Q: What does r2SCAN + SOC give for tetragonal FeCo2Si (space group P4/mmm, no. 123)?
A: The anisotropy constant K is 0.40 MJ/m³, the MCA energy is 0.036 meV per magnetic atom, the anisotropy field Ba is 0.64 T, the κ (magnetic hardness) is 0.46 and the theoretical maximum energy product is 462 kJ/m³.

Q: What does DFT-r2SCAN give for tetragonal Au2Pd (space group I4/mmm, no. 139)?
A: The EFG tensor eigenvalue Vzz for Au is -0.47 ×10²¹ V/m² and the η of the EFG at Au is 0.00.

Q: What does r2SCAN + SOC give for trigonal In2Zn3S6 (space group P3m1, no. 156) (remark: The undoped crystal's own electrons and holes change the coefficient by 10 μV/K or more up to 10¹⁹ per cm³ at 600 K and up to 10¹⁹ at 900 K, and the second set's often at heavier doping and lower temperature too. Those values, of which some even have their sign reversed, hang on the gap, and on giving electrons and holes the same relaxation time. r2SCAN usually makes a gap too narrow. HSE06 gives these bands a gap of 0.74 eV)?
A: The c-axis electrical conductivity per relaxation time σ/τ of the undoped material at 300 K is 0.0029 ×10¹⁸ per Ω m s, the c-axis electrical conductivity per relaxation time σ/τ of the undoped material at 600 K is 0.14 ×10¹⁸ per Ω m s and the c-axis electrical conductivity per relaxation time σ/τ of the undoped material at 900 K is 0.52 ×10¹⁸ per Ω m s.

Q: What does r2SCAN shifted to the HSE06 gap give for triclinic Ti3AlS6 (space group P-1, no. 2)?
A: The coefficient of direct absorption for 589 nm light is 37 per μm.